## Y2InGa3N6 in P31m, -3% biaxial strain in the (0001) plane
GGA-PBEsol results
unit-cell parameter a: 5.767 Å
cell parameter along the c axis: 5.688 Å
ρ_calc: 5.938 g cm⁻³
⟨dNN⟩: 1.994 Å
distance from gallium to the closest atom in its first coordination shell: 1.917 Å
first-shell Ga bond distance (max.): 2.026 Å

## AlAsInP in R3m, (0001)-plane biaxial strain: +1%
GGA-PBEsol results
unit-cell parameter a: 4.113 Å
cell parameter along the c axis: 19.97 Å
ρ_calc: 4.217 g cm⁻³
⟨dNN⟩: 2.476 Å
distance from aluminum to the closest atom in its first coordination shell: 2.444 Å
first-shell Al bond distance (max.): 2.465 Å

## Mn6RuPtN2 in P4/mmm, -2% biaxial strain in the (110) plane
GGA-PBE results
remark: doubtful
unit-cell parameter a: 3.879 Å
cell parameter along the c axis: 7.599 Å
ρ_calc: 9.504 g cm⁻³
⟨dNN⟩: 2.067 Å
distance from nitrogen to the closest atom in its first coordination shell: 1.895 Å
first-shell N bond distance (max.): 1.944 Å

## Al6AsSb5 in Pm, uniaxial strain ∥ [100]: +3%
GGA-PBEsol results
unit-cell parameter a: 7.677 Å
unit-cell parameter b: 4.269 Å
cell parameter along the c axis: 10.47 Å
ρ_calc: 4.092 g cm⁻³
⟨dNN⟩: 2.613 Å
distance from aluminum to the closest atom in its first coordination shell: 2.488 Å

## Co2Pt3Si10 in I4/mmm, under 6 GPa
r²SCAN results
unit-cell parameter a: 3.813 Å
cell parameter along the c axis: 28.87 Å
ρ_calc: 7.785 g cm⁻³
⟨dNN⟩: 2.348 Å
distance from silicon to the closest atom in its first coordination shell: 2.289 Å
first-shell Si bond distance (max.): 2.696 Å

## AlCd4CrO7 in P63/mmc
PBE+U results
unit-cell parameter a: 3.388 Å
cell parameter along the c axis: 36.42 Å

## C2PbSi in Pmm2, under 0.5 GPa
rev-vdW-DF2 results
unit-cell parameter a: 2.682 Å
unit-cell parameter b: 3.138 Å
cell parameter along the c axis: 7.425 Å
ρ_calc: 6.890 g cm⁻³
⟨dNN⟩: 1.901 Å
distance from carbon to the closest atom in its first coordination shell: 1.507 Å

## CaO6PbSrTi in I-4, (001)-plane biaxial strain: -1.5%
GGA-PBEsol results
unit-cell parameter a: 5.506 Å
cell parameter along the c axis: 8.253 Å
ρ_calc: 6.356 g cm⁻³
⟨dNN⟩: 2.069 Å
distance from titanium to the closest atom in its first coordination shell: 1.931 Å
first-shell Ti bond distance (max.): 1.967 Å

## D022 titanium trialuminide in I4/mmm, uniaxial strain ∥ [110]: -0.8%
GGA-PBE results
unit-cell parameter a: 3.831 Å
cell parameter along the c axis: 8.627 Å
ρ_calc: 3.379 g cm⁻³
⟨dNN⟩: 2.698 Å
distance from aluminum to the closest atom in its first coordination shell: 2.698 Å
first-shell Al bond distance (max.): 2.884 Å
expt.: unstrained TiAl3 (D0_22, I4/mmm): a = 3.85, c = 8.59 Å; unstrained TiAl3 (I4/mmm): density = 3.36 g/cm³

## Mo2SeTe3, 2D sheet, uniaxial strain εxx = +1%, x ∥ shortest lattice vector
GGA-PBE results
unit-cell parameter a: 3.522 Å
unit-cell parameter b: 6.020 Å
⟨dNN⟩: 2.638 Å
thickness excluding van der Waals radii: 3.678 Å
distance from tellurium to the closest atom in its first coordination shell: 2.720 Å
first-shell Te bond distance (max.): 2.735 Å

## As8Mn3Ni in P2/m
GGA-PBE results
unit-cell parameter a: 5.366 Å
unit-cell parameter b: 2.919 Å
cell parameter along the c axis: 12.18 Å
conventional unit-cell parameter β: 90.00 degrees

## Mo4STe7 in P3m1, -2.4% biaxial strain in the (0001) plane
rev-vdW-DF2 results
unit-cell parameter a: 3.404 Å
cell parameter along the c axis: 28.04 Å
ρ_calc: 7.728 g cm⁻³
⟨dNN⟩: 2.668 Å
distance from tellurium to the closest atom in its first coordination shell: 2.709 Å
first-shell Te bond distance (max.): 2.727 Å